Calculations on NbReCo₂P₂ (Pmn2₁) with DFT-LDA (remark: doubtful: it includes the strain energy of another functional's geometry) yield a ΔEf of -0.74 eV/atom. Calculations on TiMoCSi (R3m) (strained +1.2% in shear between [11-20] and [1-100]) with r2SCAN meta-GGA yield a DOS within ~0.2 eV of EF of 0.733 states/eV per atom, a Fermi-surface average of vF of 3.543 10⁵ m/s, an E(ε) − E(0) of 0.367 meV atom⁻¹ and a τ of 0.767 GPa. With GFN1-xTB (tight binding), we obtain for ZrTi3O8 (Cmmm) (+4.5% shear strain between [100] and [010]) a calculated bandgap of 1.56 eV. With MACE-MPA-0 (machine-learned potential), we obtain for W₃Tc (Pm-3n) a ΔEf of 0.07 eV/atom. Calculations on NbSi₂CGe₂ (P3m1) with revTPSS yield a DOS within ~0.2 eV of EF of 0.404 states/eV per atom. Calculations on ZrWSi₂ (Pmmm) with DFT (PBEsol) yield a density ρ of 8.728 g/cm^3, a mean nearest-neighbor separation of 2.624 Å, a unit cell dimension a of 3.476 Å, a lattice parameter b of 3.933 Å, a c lattice constant of 4.610 Å and a mean distance between the tungsten site and the 12 closest atoms of 2.847 Å. Calculations on NiZnInBi (P3m1) (+1.5% equibiaxial strain in (0001), other strain components zero) with PET-MAD-S 1.6 (machine-learned potential) yield an E(ε) − E(0) of 4.315 meV atom⁻¹ and a ⟨σ∥⟩ (tension positive) of 2.189 GPa. Calculations on TaGa (P4/mmm) with DFT (PBEsol) yield a density ρ of 12.84 g/cm^3, a mean nearest-neighbor separation of 2.818 Å, a unit cell dimension a of 2.818 Å, a c lattice constant of 4.082 Å and a mean distance between the tantalum site and the 12 closest atoms of 2.841 Å.